Computed values

CpRu(CO)2Et* → CpRu(CO)2(CHCH3)* + H* on Ru(0001) with 5.0 C2H5 per nm² preadsorbed (A = 1.59 nm²) was studied in RPBE//rev-vdW-DF2 (remark: the layer rearranges into a higher form than its reference, and a lower one may exist; the search may have missed a lower arrangement of the layer; any barrier to entering the layer is left out), where its TS energy vs. gas-phase reactant equals 3.38 eV.